When CdCu3SnSiO8 (R3m) (-3% biaxial strain in the (0001) plane, other dimensions held) is calculated with DFT (PBEsol) (remark: doubtful: the gap is so narrow that the bands may be inverted), the directionally averaged hole effective mass (harmonic mean) is 1.732 m₀.

We ran optB86b-vdW on PbGeSeS3 (P1) (remark: doubtful) and found that its directionally averaged hole effective mass (harmonic mean) is 0.575 m₀.

We ran DFT (LDA) on OsSbS (P21/c) (uniaxial [100] strain of +4.5%, laterally clamped) and found that its directionally averaged hole effective mass (harmonic mean) is 0.594 m₀.

When O3-type NaCoO2 is calculated with DFT (PBEsol), the directionally averaged hole effective mass (harmonic mean) is 4.371 m₀.

When SiWO5 (I4mm) is calculated with PBE+D3(BJ)+SOC (remark: doubtful), the directionally averaged hole effective mass (harmonic mean) is 1.095 m₀.

When K2S (potassium sulfide) (Pnma) is calculated with vdW-DF-C09, the directionally averaged hole effective mass (harmonic mean) is 1.823 m₀.

When In2Al3N5 (indium aluminum nitride) (R-3m) is calculated with DFT (PBE) (remark: doubtful), the directionally averaged hole effective mass (harmonic mean) is 0.778 m₀.

When Sr2ZrTiO6 (strontium zirconium titanium oxide) (I4/m) (uniaxially strained by -2.25% along [110]) is calculated with DFT (PBEsol) (remark: doubtful), the directionally averaged hole effective mass (harmonic mean) is 2.223 m₀.

When Rb2Te (rubidium telluride) (P63/mmc) (at a pressure of 6 GPa) is calculated with DFT (PBE), the directionally averaged hole effective mass (harmonic mean) is 0.369 m₀.

When K3Cu3As2 (potassium copper arsenide) (R-3m) (-1.5% (0001) biaxial strain) is calculated with DFT (LDA), the directionally averaged hole effective mass (harmonic mean) is 0.519 m₀, the E(ε) − E(0) is 1.892 meV atom⁻¹ and the half-trace of the in-plane stress tensor (compression negative) is -0.934 GPa.

When Mg4ZnO5 (magnesium zinc oxide) (I4/mmm) is calculated with DFT (PBE), the directionally averaged hole effective mass (harmonic mean) is 0.874 m₀.

When Zr3Ge3N8 (R3) (+2% (0001) biaxial strain) is calculated with DFT (PBEsol) (remark: doubtful), the directionally averaged hole effective mass (harmonic mean) is 2.011 m₀.

We ran RPBE on YSc2Ga2N5 (R3m) (on the lattice of YSc2In2N5) and found that its directionally averaged hole effective mass (harmonic mean) is 0.634 m₀.

We ran DFT (PBEsol) on HfSi5N8 (I-4) (lattice fixed to that of HfGe5N8) (remark: doubtful) and found that its directionally averaged hole effective mass (harmonic mean) is 2.658 m₀.

We ran PBE+D3(BJ) on Bi2Sb2Se3Te3 (R3m) (-1% (0001) biaxial strain) (remark: doubtful: the gap is so narrow that the bands may be inverted) and found that its directionally averaged hole effective mass (harmonic mean) is 0.166 m₀.

When Li2TaNbO6 (C2/c) is calculated with r2SCAN+rVV10 (remark: doubtful), the directionally averaged hole effective mass (harmonic mean) is 1.514 m₀.

When Y2InGaO6 (yttrium indium gallium oxide) (R3) (at a pressure of 12 GPa) is calculated with DFT (r2SCAN) (remark: doubtful), the directionally averaged hole effective mass (harmonic mean) is 2.441 m₀.

When CsNaF2 (cesium sodium fluoride) (R-3m) (+1% (0001) biaxial strain) is calculated with DFT (r2SCAN) (remark: doubtful), the directionally averaged hole effective mass (harmonic mean) is 2.445 m₀.

We ran DFT (r2SCAN) on Zr2SnTiO8 (zirconium tin titanium oxide) (I-42m) (remark: doubtful) and found that its directionally averaged hole effective mass (harmonic mean) is 1.997 m₀.

When GeTiO3 (R-3) ((0001) in-plane biaxial strain of -3%, no out-of-plane cell relaxation) is calculated with MS2, the directionally averaged hole effective mass (harmonic mean) is 0.549 m₀.

We ran DFT (r2SCAN) on Cu2In2S3Se (C2) (remark: doubtful: the gap is so narrow that the bands may be inverted) and found that its directionally averaged hole effective mass (harmonic mean) is 0.235 m₀.

When Ba2SrTi3O9 (P-3m1) (-3% uniaxial strain along [11-20]) is calculated with vdW-DF2, the directionally averaged hole effective mass (harmonic mean) is 1.223 m₀.

We ran PBE+D3(BJ) on SiC (P3m1) (+1.5% (10-10) biaxial strain) and found that its directionally averaged hole effective mass (harmonic mean) is 0.592 m₀. Measurements on unstrained SiC (α, hexagonal, P63mc) find a hole mass of 1 m_e.

When CaAg2GeO4 (I-42m) (uniaxially strained by +1.6% along [100]) is calculated with DFT (LDA), the directionally averaged hole effective mass (harmonic mean) is 2.298 m₀, the E(ε) − E(0) is 0.394 meV atom⁻¹ and the uniaxial stress (+ tensile, − compressive) is 0.575 GPa.